With r2SCAN, we obtain for monoclinic Sc$_4$SbTe$_3$S (Cm) an electronic density of states near the Fermi level (within about 0.4 eV) of 0.330 states/eV per atom and a ΔE$_{mix}$ vs. C2/m Sc$_4$SbTe$_4$ and C2/m Sc$_4$SbS$_4$ of 21.11 meV/atom.

Calculations on a $\mathrm{Cu_{Al}}$ center in trigonal Co$_2$AlSi$_2$ (P$\bar{3}$m1) (1 in 6) with v2-sregTM yield an electronic density of states near the Fermi level (within about 0.4 eV) of 0.391 states/eV per atom.

Calculations on hexagonal ZnPbTi$_4$N$_2$ (P$\bar{6}$m2) with HISS yield an electronic density of states near the Fermi level (within about 0.4 eV) of 0.435 states/eV per atom.

Calculations on CaVB4 (P6/mmm) with HSE06 yield an electronic density of states near the Fermi level (within about 0.4 eV) of 0.271 states/eV per atom.